DFT results

ordered W0.5Mo0.5N [P3m1] was studied in r2SCAN+rVV10, where its D(E) averaged from about 0.4 eV below to about 0.4 eV above EF equals 0.349 states/eV per atom.
Within GGA-PBEsol, SnPbO3 [R3c] is found to have a formation enthalpy of -1.47 eV atom⁻¹.
Within PBE0@PBE, SiSe2 [I-42d] is found to have a calculated Eg^dir of 4.195 eV.
ordered Sc0.4In0.4Al0.2N [Imm2] was studied in AM05, where its conduction-band effective mass equals 0.45 m_e.
Neutral antisite yttrium on the scandium sublattice (site 1 of 3) in AlSc3YN5 [Cm] (30-atom host supercell, chemical potentials taken from the elemental phases) was studied in GGA-PBEsol, where its ΔEf equals 0.98 eV.
A neutral vacant selenium site (site 2 of 3) in ordered Zr0.5Ti0.5Se1.5Te0.5 [Pm] (supercell of 24 atoms) was studied in PBE+D3(BJ), where its D(E) averaged from about 0.4 eV below to about 0.4 eV above EF equals 0.407 states/eV per atom.
Within GGA-PBEsol, phosphorus incorporated on the selenium sublattice in a sheet of NbSe2 (biaxial strain ε∥ = +0.5%, P doping level 12.5%) is found to have a D(E) averaged from about 0.4 eV below to about 0.4 eV above EF of 0.485 states/eV per atom.
Within HSEsol, ordered Sn0.75Ge0.25O2 [Cmmm] is found to have a calculated largest eigenvalue gap in the neighborhood of the Fermi level of 2.708 eV and a calculated energy of the lowest unoccupied state relative to the highest occupied state of 2.708 eV.